Computed values

Crystal & Symmetry & System & Method & Result \\
\hline
orthorhombic ordered InBiSSe0.5Te1.5 & Imm2, no. 44 & - & r2SCAN & average volume per atom 29 Å^3/atom \\
PtHg & - & (110) film, about 8 Å thick, with Mn for the outermost Hg & HSE06 & density of states N(E) averaged over approximately EF ± 0.2 eV 0.234 states/eV per atom; spin polarization near EF 6.40 %; maximum atom-resolved spin moment 4.601 μB \\